Y2Al3As2 (C2/m), (001) surface, 21.0 Å film by LDA (remark: doubtful: it includes the strain energy of another functional's geometry) → γ_surf 0.81 J m-2
Si3C (#156), (11-20) face, d_slab = 5.1 Å by PBE+D3(BJ) → work function Φ 5.31 eV
Ta6C5Si, (100)-oriented film, thickness ≈ 10 Å, indexed as {110} in the underlying cubic cell by PBE → work function Φ 3.92 eV
Ag2IBr (#129), (100) face, d_slab = 8.6 Å by PBE+D3(BJ) → calculated energy band gap 1.52 eV
HfMg (#187), (11-20) face, d_slab = 9.1 Å by PBE → work function Φ 3.47 eV
CsCl-type CsI (Pm-3m), (110) surface, 15.9 Å film by PBE+D3(BJ) → EA 1.41 eV; vs measured: CsI (Pm-3m): electron affinity = 0.1 eV
HgZnTe2 (#160), (11-20) face, d_slab = 4.4 Å by PBE → calculated E_g (direct) 1.931 eV
mercury(II) sulfate (HgSO4) (#31), (100) face, d_slab = 9.8 Å by HSEsol → EA 5.66 eV
SrZn2Sb2 (P-3m1), Se substituting for Sb, 1 in 12 by PBEsol → DOS within ~0.4 eV of E_F 0.130 states/eV per atom
Sc2InN3 (Immm) by LDA (remark: doubtful: it includes the strain energy of another functional's geometry) → ΔH_f -1.57 eV per atom
CoCuAl (#156), (11-20) face, d_slab = 4.0 Å by PBE → γ_surf 1.54 J m-2
yttrium orthoniobate (YNbO4) (#13), (001) face, d_slab = 7.9 Å by PBEsol → IP 7.21 eV
monoclinic HfO2 (P21/c), F substituting for O (4-fold site), 12.5% F by TPSS → M_tot per cell 1 Bohr magnetons, maximum local spin moment 0.212 Bohr magnetons
GeSi5 (#119), substitutional P impurity at the Si site (PSi) (site 3 of 3), 1/25 substitution by PBEsol → calculated width of the largest electronic gap close to E_F 0.484 eV, calculated energy gap between occupied and unoccupied states 0.000 eV
Nb2AsP (#44), (010) face, d_slab = 3.4 Å by PBE → ⟨d_NN⟩ 2.450 Å, distance between the top and bottom atomic planes of the slab 4.819 Å, shortest nearest-neighbor distance 2.411 Å
Ti2AgCu (#99), (110) face, d_slab = 4.5 Å by LDA → work function Φ 4.44 eV
CdHg5Zn2S4Se4 (#38) by PET-OMAD-S (machine-learned potential) → ΔH_f -0.37 eV per atom
Cd2Zn3Se2Te3 (#160), (11-20) face, d_slab = 4.4 Å by PBE → ⟨d_NN⟩ 2.548 Å, distance between the top and bottom atomic planes of the slab 3.129 Å, shortest nearest-neighbor distance 2.407 Å
SrZn2Si2 (#44), (010) face, d_slab = 4.4 Å by LDA → calculated energy band gap 0.00 eV
Mo, (001) film, about 8 Å thick by r²SCAN → work function Φ 3.86 eV
Sc2TiSiO7 (#8), (010) face, d_slab = 8.6 Å by LDA → ⟨d_NN⟩ 1.758 Å, distance between the top and bottom atomic planes of the slab 7.593 Å, shortest nearest-neighbor distance 1.610 Å
In3Ga3Sb2As4 (Cm) by PET-MAD-S 1.6 (machine-learned potential) → polycrystalline longitudinal elastic wave velocity v_l 4.065 km/s, isotropic aggregate V_S 2.275 km/s, Debye temperature from elastic wave velocities 249.4 K
WC-type molybdenum mononitride (#187), (11-20) face, d_slab = 7.2 Å by PBEsol → DOS within ~0.2 eV of E_F 0.686 states/eV per atom
GeAsSe (Pnna) by HSE06@PBE → calculated E_g (direct) 2.013 eV
Hf3ZrSe6Te2 (#6), neutral vacancy on the Se sublattice (VSe) (site 1 of 6), supercell of 24 atoms by PBE+D3(BJ) (remark: doubtful: the moment doesn't fit the electron count, so bands are partly filled on this k-mesh) → M_tot per cell 1.016 Bohr magnetons, maximum local spin moment 0.157 Bohr magnetons
Zn3SSe2 (Cmc21), (100) surface, 5.9 Å film by Stillinger-Weber (force field) → γ_surf 0.98 J m-2
MgCd2ZnSe4 (#38) by PBE+U → calculated width of the largest electronic gap close to E_F 1.154 eV, calculated energy gap between occupied and unoccupied states 1.154 eV
GeBiSbTe4 (#160) by MACE-MPA-0 (machine-learned potential) (remark: doubtful: it includes the strain energy of another functional's geometry) → ΔH_f -0.18 eV per atom
NaAlGe (#129) by PBE+D3(BJ) (remark: doubtful: it includes the strain energy of another functional's geometry) → ΔH_f -0.20 eV per atom
In3GaO6 (R3) by PBE → lattice parameter along the a axis 5.455 Å, unit cell dimension c 14.45 Å, ρ 6.826 g/cm^3, ⟨d_NN⟩ 2.077 Å, average nearest-neighbor distance around In (CN = 6) 2.219 Å
TiVO4 (#7), neutral vacancy on the Ti sublattice (v(Ti)), supercell of 36 atoms by PBE → mean radial displacement of the defect's first coordination shell (positive outward) 0.132 Å, largest displacement of a host atom 0.453 Å
FeB-type TiSi (Pnma), neutral Ti-on-Si antisite, 32-atom cell, Ti-rich by PBE → ΔE_f 1.18 eV